{"formula": "ScVP", "sg": "P4/nmm", "case": "(100) surface, ending in ScVP over ScVP", "xc": "r2SCAN", "work function [eV]": 3.8}
{"formula": "SrCa2LaIr (001) surface", "sg": "No. 123", "case": "terminated by Ca2Ir over SrLa", "xc": "r2SCAN", "work function [eV]": 2.9}